Simulation summary

Formula, System, Functional, Remark, Gibbs energy rise at 25 °C (between the two points that set ωB97M-V's barrier) [kJ/mol]
Si–O bond cleavage in Si(OSiH3)3-OSiH3 (a cluster model of SiO2) by H3PO4 in aqueous solution, "3 further explicit waters, etchant at 1 mol/L, associative path", B3LYP-D4/C-PCM, this method missed its lab check, 74.8
Zr-O bond breaking by HF(aq) plus H3O⁺(aq) in ZrO2 modeled as a Zr(OH)2F-OZr(OH)3 cluster, "3 further explicit waters, etchant at 1 mol/L, its parts already together, a path on which the metal first binds the new group", B3LYP-D4/C-PCM, "this method missed its lab check; the metal has fewer neighbors than in many solids, so may react far more easily than its film; the metal may hold too few waters; ωB97M-V's barriers on metals are below measured ones; forms with a further bridge, which can be much lower, were left out", 53.7
neutral aqueous hydrolysis of Si(OH)3–N(CH3)2 (a cluster mimicking SiCN) at the Si–N bond, "3 further explicit waters, in pure water, associative path", B3LYP-D4/C-PCM, this method missed its lab check; ωB97M-V's Si-N barriers are far below those from measured etch rates, 47.4
Si–N bond cleavage in Si(OH)3-N(CH3)2 (a cluster model of SiCN) by HF in aqueous solution, "3 further explicit waters, etchant at 1 mol/L, associative path", B3LYP-D4/C-PCM, this method missed its lab check; ωB97M-V's Si-N barriers are far below those from measured etch rates, 10.2
the aqueous cleavage of the Si-N bond of Si(NH2)F2-NHSiH3 (a cluster model of silicon nitride) by F⁻, "3 further explicit waters, etchant at 1 mol/L, associative path", B3LYP-D4/C-PCM, this method missed its lab check; ωB97M-V's Si-N barriers are far below those from measured etch rates, 48.9
the aqueous cleavage of the Sn-O bond of Sn(OH)3-OSn(OH)3 (a cluster model of SnO2) by F⁻, "4 further explicit waters, etchant at 1 mol/L, a path on which the metal first binds the new group", B3LYP-D4/C-PCM, "this method missed its lab check; the metal has fewer neighbors than in many solids, so may react far more easily than its film; the metal may hold too few waters; ωB97M-V's barriers on metals are below measured ones; forms with a further bridge, which can be much lower, were left out", 50.9
Si–O bond cleavage in Si(OSiH3)(OH)2-OH (a cluster model of SiO2) by HF in aqueous solution, "3 further explicit waters, etchant at 1 mol/L, associative path", B3LYP-D4/C-PCM, this method missed its lab check, 63.4
the aqueous cleavage of the Ge-F bond of [GeF4-F]⁻ by acid hydrolysis with H3O⁺, "3 further explicit waters, etchant at 1 mol/L, associative path", B3LYP-D4/C-PCM, this method missed its lab check, 51.9
oxidation of the Si–Ge linkage in the SiGe model compound SiH(GeH3)(OH)–GeH3 with AcOOH in H2O, "3 further explicit waters, etchant at 1 mol/L, multistep oxidation", B3LYP-D4/C-PCM, this method missed its lab check; ωB97M-V's barriers for Ge and SiGe are far above those from measured etch rates, 63.3
Si–N bond cleavage in Si(NH2)F2-NHSiH3 (silicon nitride cluster model) via acid hydrolysis with aqueous H3O⁺, "3 further explicit waters, etchant at 1 mol/L, associative path", B3LYP-D4/C-PCM, "this method missed its lab check; probably overstates the barrier, as another protonated group would leave first; ωB97M-V's Si-N barriers are far below those from measured etch rates", 39.4
reaction of the SnO2 model cluster Sn(OH)3-OSn(OH)3 with two molecules of HF in water that breaks the Sn–O bond, "3 further explicit waters, etchant at 1 mol/L, its parts already together, a path on which the metal first binds the new group", B3LYP-D4/C-PCM, "this method missed its lab check; the metal has fewer neighbors than in many solids, so may react far more easily than its film; the metal may hold too few waters; ωB97M-V's barriers on metals are below measured ones; forms with a further bridge, which can be much lower, were left out", 68.0
P-O acid hydrolysis of PH(O)(OCH2CH3)-OCH2CH3 by H3O⁺(aq), "3 further explicit waters, etchant at 1 mol/L, associative path", B3LYP-D4/C-PCM, "this method missed its lab check; a lower path may exist; probably too high, as the hydronium must stay beside the bond", 137.6
aqueous cleavage of the Ge-Ge bond of Ge(GeH3)(OH)2-GeH3 (a cluster model of germanium) by HF with H3O⁺, "3 further explicit waters, etchant at 1 mol/L, its parts already together, associative path", B3LYP-D4/C-PCM, this method missed its lab check; ωB97M-V's barriers for Ge and SiGe are far above those from measured etch rates, 152.2
aqueous oxidation of the Si-Si bond of Si(BH3⁻)(SiH3)(OH)-SiH3 (a cluster model of silicon with boron) by H2O2, "3 further explicit waters, etchant at 1 mol/L, one-step oxidation", B3LYP-D4/C-PCM, this method missed its lab check, 108.1
wet-etch step in which aqueous HF cleaves the Ge-H bond of SiGe (modeled as the cluster GeH(SiH3)F-H), "3 further explicit waters, etchant at 1 mol/L, associative path", B3LYP-D4/C-PCM, this method missed its lab check; ωB97M-V's barriers for Ge and SiGe are far above those from measured etch rates, 125.8
the aqueous cleavage of the Al-F bond of AlF2(H2O)3-F by HF, "3 further explicit waters, etchant at 1 mol/L, a path on which the metal first binds the new group", B3LYP-D4/C-PCM, this method missed its lab check; ωB97M-V's barriers on metals are below measured ones, 40.4
the aqueous cleavage of the Si-O bond of Si(OSiH3)2(OH)-OSiH3 (a cluster model of SiO2) by F⁻, "3 further explicit waters, etchant at 1 mol/L, associative path", B3LYP-D4/C-PCM, this method missed its lab check, 85.9
SiON wet-etch step in which HF2⁻ cleaves the Si-N bond of the model cluster Si(OSiH3)3-NHSiH3 in water, "3 further explicit waters, etchant at 1 mol/L, associative path", B3LYP-D4/C-PCM, this method missed its lab check; ωB97M-V's Si-N barriers are far below those from measured etch rates, 61.4
aqueous cleavage of the Ge-H bond of GeH(GeH3)2-H (a cluster model of germanium) by two HF, "3 further explicit waters, etchant at 1 mol/L, its parts already together, direct path with no adduct", B3LYP-D4/C-PCM, this method missed its lab check; ωB97M-V's barriers for Ge and SiGe are far above those from measured etch rates, 137.1
wet-etch step in which aqueous H3O⁺ breaks the Si-F bond of Si(SiH3)3-F (a model cluster for silicon previously etched with a halogen) by acid hydrolysis, "3 further explicit waters, etchant at 1 mol/L, direct path with no adduct", B3LYP-D4/C-PCM, "this method missed its lab check; a structure keeps a stray imaginary mode; rough, as its top isn't a saddle; probably too high, as the hydronium must stay beside the bond", 95.0
aqueous-phase scission by OH⁻ of the Si–O linkage in the Si(OH)3–OB(OH)3⁻ cluster representing borosilicate glass, "3 further explicit waters, etchant at 1 mol/L, associative path", B3LYP-D4/C-PCM, this method missed its lab check; continuum solvation is poor at so high a charge, 80.2
nucleophilic cleavage by F⁻ of the Si–N bond in the Si(NH2)3-NHSi(NH2)3 cluster model of Si3N4 in aqueous media, "3 further explicit waters, etchant at 1 mol/L, associative path", B3LYP-D4/C-PCM, this method missed its lab check; ωB97M-V's Si-N barriers are far below those from measured etch rates, 87.8
the aqueous oxidation of the Ge-Ge bond of Ge(GeH3)2F-GeH3 (a cluster model of germanium) by HO2⁻, "3 further explicit waters, etchant at 1 mol/L, multistep oxidation", B3LYP-D4/C-PCM, this method missed its lab check; ωB97M-V's barriers for Ge and SiGe are far above those from measured etch rates, 63.6
the aqueous oxidation of the Si-Si bond of SiH(SiH3)(OH)-SiH3 (a cluster model of silicon) by peracetic acid, "3 further explicit waters, etchant at 1 mol/L, multistep oxidation", B3LYP-D4/C-PCM, this method missed its lab check, 74.9